Compound; Symmetry; Case; expt.; Theory; Remark; Result
zinc-blende ZnS; F-43m; -; thermal conductivity = 0.27 W/(cm K) (cubic, 300 K); PET-OMat-S (machine-learned potential); -; "κl,avg (300 K) 33.25 W/m·K; direction-averaged lattice contribution to the thermal conductivity at 300 K with every element isotopically pure 37.20 W/m·K"
chalcopyrite CdGeP₂; -; -; thermal conductivity = 11 W/(m K) (chalcopyrite, 300 K), thermal conductivity = 11 W/(m K) (298 K); PET-OMat-S (machine-learned potential); -; "κl,avg (300 K) 12.29 W/m·K; lattice thermal conductivity perpendicular to the c axis at 300 K 12.42 W/m·K; c-axis lattice thermal conductivity at 300 K 12.03 W/m·K; direction-averaged lattice contribution to the thermal conductivity at 300 K with every element isotopically pure 12.77 W/m·K"
full-Heusler TaFe2Al; Fm-3m; at 4 GPa; -; PET-MAD-S 1.6+D3(BJ) (machine-learned potential); -; "κl,avg (300 K) 44.04 W/m·K; direction-averaged lattice contribution to the thermal conductivity at 300 K with every element isotopically pure 44.81 W/m·K"
trigonal Al₂GaN₃; P31m, trigonal; -; -; PET-MAD-S 1.6 (machine-learned potential); -; "κl,avg (300 K) 115.8 W/m·K; lattice thermal conductivity perpendicular to the c axis at 300 K 120.8 W/m·K; c-axis lattice thermal conductivity at 300 K 105.8 W/m·K; direction-averaged lattice contribution to the thermal conductivity at 300 K with every element isotopically pure 120.4 W/m·K"
tetragonal AlReSi; I4mm, tetragonal; -; -; PET-OMat-S (machine-learned potential); -; "κl,avg (300 K) 19.95 W/m·K; lattice thermal conductivity perpendicular to the c axis at 300 K 20.36 W/m·K; c-axis lattice thermal conductivity at 300 K 19.11 W/m·K; direction-averaged lattice contribution to the thermal conductivity at 300 K with every element isotopically pure 20.15 W/m·K"
hexagonal SiSn; P6₃mc, hexagonal; P = 1 GPa; -; PET-MAD-S 1.6+D3(BJ) (machine-learned potential); -; "κl,avg (300 K) 53.74 W/m·K; lattice thermal conductivity perpendicular to the c axis at 300 K 53.46 W/m·K; c-axis lattice thermal conductivity at 300 K 54.32 W/m·K; direction-averaged lattice contribution to the thermal conductivity at 300 K with every element isotopically pure 61.75 W/m·K"
trigonal In₄Sb₃As; P3m1, trigonal; -; -; PET-OMat-S (machine-learned potential); "metallic, and in good metals electrons carry most of the heat; the lattice part leaves out scattering by electrons, so may be too high"; "κl,avg (300 K) 7.661 W/m·K; lattice thermal conductivity perpendicular to the c axis at 300 K 7.844 W/m·K; c-axis lattice thermal conductivity at 300 K 7.296 W/m·K; direction-averaged lattice contribution to the thermal conductivity at 300 K with every element isotopically pure 7.684 W/m·K"
cubic ZnMg₃O₄; Pm3̄m, cubic; -; -; PET-OMat-S+D3(BJ) (machine-learned potential); -; "κl,avg (300 K) 21.48 W/m·K; direction-averaged lattice contribution to the thermal conductivity at 300 K with every element isotopically pure 22.51 W/m·K"
AlIn3Sb4; P-43m; -; -; PET-MAD-S 1.6+D3(BJ) (machine-learned potential); -; "κl,avg (300 K) 11.53 W/m·K; direction-averaged lattice contribution to the thermal conductivity at 300 K with every element isotopically pure 11.59 W/m·K"
rhombohedral Mg₂Cd₃S₅; R3m, rhombohedral; -; -; DFT-r2SCAN; doubtful; "κl,avg (300 K) 8.954 W/m·K; lattice thermal conductivity perpendicular to the c axis at 300 K 10.96 W/m·K; c-axis lattice thermal conductivity at 300 K 4.945 W/m·K; direction-averaged lattice contribution to the thermal conductivity at 300 K with every element isotopically pure 9.285 W/m·K"
wurtzite SiC; -; uniaxial [112̄0] strain of -0.5%; "SiC (4H, P63mc): thermal conductivity = 4.9 W/(cm K), or 490 W/(m K) (very high purity, lightly n-type); SiC (6H, P63mc): thermal conductivity = 4.9 W/(cm K) (single crystal, in the basal plane, 300 K, n-type, N impurity 1e17 per cm3, longitudinal heat flow); unstrained SiC (6H, P63mc): thermal conductivity = 273 W/(m K) (single crystal, along c, 300 K, semi-insulating)"; PET-MAD-S 1.6 (machine-learned potential); -; "κl,avg (300 K) 458.7 W/m·K; lattice thermal conductivity perpendicular to the c axis at 300 K 481.5 W/m·K; c-axis lattice thermal conductivity at 300 K 413.2 W/m·K; direction-averaged lattice contribution to the thermal conductivity at 300 K with every element isotopically pure 505.8 W/m·K"
Ga2S2Se; I41md; -; -; PET-MAD-S 1.6 (machine-learned potential); -; "κl,avg (300 K) 4.586 W/m·K; lattice thermal conductivity perpendicular to the c axis at 300 K 4.526 W/m·K; c-axis lattice thermal conductivity at 300 K 4.706 W/m·K; direction-averaged lattice contribution to the thermal conductivity at 300 K with every element isotopically pure 4.663 W/m·K"
hexagonal ZnMg₂O₃; P6̄m2, hexagonal; -1% biaxial strain parallel to (0001); -; PET-OMAD-S (machine-learned potential); -; "κl,avg (300 K) 21.60 W/m·K; lattice thermal conductivity perpendicular to the c axis at 300 K 18.25 W/m·K; c-axis lattice thermal conductivity at 300 K 28.29 W/m·K; direction-averaged lattice contribution to the thermal conductivity at 300 K with every element isotopically pure 22.41 W/m·K"
anatase-type ZrO₂; -; +2.4% biaxial strain parallel to (110); unstrained ZrO2 (phase not stated): thermal conductivity = 2 W/(m K) (273 to 1473 K), thermal conductivity = 2.1 W/(m K) (ceramic, 298 K); PET-OMat-S (machine-learned potential); -; "κl,avg (300 K) 11.73 W/m·K; lattice thermal conductivity perpendicular to the c axis at 300 K 13.86 W/m·K; c-axis lattice thermal conductivity at 300 K 7.463 W/m·K; direction-averaged lattice contribution to the thermal conductivity at 300 K with every element isotopically pure 11.82 W/m·K"
orthorhombic B₄PAsSb₂; Pmm2, orthorhombic; P = 3 GPa; -; PET-OMat-S (machine-learned potential); -; "κl,avg (300 K) 149.5 W/m·K; direction-averaged lattice contribution to the thermal conductivity at 300 K with every element isotopically pure 178.0 W/m·K"
Al2TeSe4; I4/m; -1% biaxial strain in the (001) plane; -; PET-MAD-S 1.6 (machine-learned potential); -; "κl,avg (300 K) 4.703 W/m·K; lattice thermal conductivity perpendicular to the c axis at 300 K 4.015 W/m·K; c-axis lattice thermal conductivity at 300 K 6.079 W/m·K; direction-averaged lattice contribution to the thermal conductivity at 300 K with every element isotopically pure 4.837 W/m·K"